Calculated properties

With TASK, we obtain for CaMgSeS (Amm2) a calculated energy gap of 4.16 eV.